Calculated properties

At the DFT-LDA level, Al$_{5}$Ni$_{3}$CoRu (Amm2) (-1.5% uniaxial strain along [010]) shows a DOS near E$_{F}$ (about ±0.2 eV) of 0.588 states/eV per atom, a spin polarisation of the electronic states near the Fermi level of -0.93 % and a largest local spin magnetic moment μ$_{spin}$ of 0.147 Bohr magnetons.
According to PET-OMat-S (machine-learned potential), MoTi$_{4}$CAs$_{4}$ (P3m1) has a formation enthalpy of -0.54 eV atom⁻¹.
According to r2SCAN meta-GGA, MgH$_{2}$ (Fm$\bar{3}$m) has a theoretical band-gap energy of 0.00 eV.
At the DFT (PBE) level, MoSSe (P63mc) shows a CBM effective mass of 0.54 m_e.
According to r2SCAN meta-GGA, CoAgSi2 (Pmn21) (on the lattice of CoAgGe2) has a DOS near E$_{F}$ (about ±0.2 eV) of 0.409 states/eV per atom.
At the r2SCAN meta-GGA level, Pb2CdWO6 (Imm2) (remark: doubtful) shows a theoretical band-gap energy of 3.21 eV.
According to DFT (PBEsol), Nb$_{2}$Ti$_{3}$N$_{5}$ (R$\bar{3}$m) (+3.6% shear strain between [11-20] and [0001]) has a DOS near E$_{F}$ (about ±0.2 eV) of 0.405 states/eV per atom.
According to HSE06@PBE, 2H-SiC (P6$_{3}$mc) (-0.75% biaxial strain in the (0001) plane) has a theoretical band-gap energy of 3.11 eV. Measurements on unstrained SiC (2H, P63mc) find a band gap of 3.2 eV.
At the DFT (PBE) level, CuScS$_{2}$ (P3m1) (at 6 GPa) shows a frequency of the lowest Γ-point optical mode (negative values denote imaginary frequencies) of 111.5 cm^-1, an average ε$_{∞}$ of 10.80 and a zero-frequency electronic refractive index (directional average) of 3.286.
According to DFT (PBE), YInN2 (R-3m) has a CBM effective mass of 0.16 m_e.
According to r2SCAN meta-GGA, GaSnTe2 (P4/mmm) has a crystallographic density D$_{x}$ of 6.359 g/cm³, a ⟨d$_{NN}$⟩ of 3.069 Å, an a-axis length of 4.344 Å, a c lattice constant of 6.137 Å and an avg. NN distance at the Ga site (6 neighbors) of 3.071 Å.
At the DFT (PBEsol) level, VHf (P$\bar{6}$m2) (at 10 GPa) shows an a-axis length of 2.939 Å, a c lattice constant of 4.446 Å, a crystallographic density D$_{x}$ of 11.46 g/cm³, a ⟨d$_{NN}$⟩ of 2.797 Å, a minimum first-shell distance around V of 2.797 Å and a maximum distance from V to its first-shell neighbors of 2.939 Å.